DFT results

Q: What does PBEsol ΔSCF on r2SCAN+rVV10 geometries give for a surface Hf atom (bonded to 5 O and N, and to F of the adsorbate; 1.2 Å below the adsorbate-free surface's top heavy atom; one of 2 alike) beside reacted MoF6 (split into F5Mo (on O) and F (on Hf)) on aminated m-HfO2(001) (3.8 μ-NH2 nm⁻², 3.8 μ-OH nm⁻²) (adsorption density 0.95 nm⁻²) (remark: its lab check passed, but had no case like this; the surface is metastable, as it has a lower form; its calibration, in a metal, may not carry over; other products may be lower; less sure for a transition metal in a compound)?
A: The Hf 4f7/2 core ionization energy (relative to the vacuum level of the surface with no adsorbate, calibrated using one experimental peak) is 20.27 eV.